According to r²SCAN, a Zn atom (bonded to 5 O; to 4 O without the defect; 3.56 Å from the defect) at an O vacancy holding two H (charge 0; as two H on metals; the missing O was bonded to 4 In; nearest metals In at 2.1 Å, In at 2.3 Å, In at 2.3 Å, In at 2.5 Å and Zn at 3.5 Å) in amorphous InGaZnO4 of low density (5.53 g/cm³) (remark: such values missed their lab check; a learned potential made the glass; the structure isn't a minimum in HSE06) has a C_Q (e²qQ/h) of ⁶⁷Zn of -15.8 MHz and a η (EFG) of 0.71.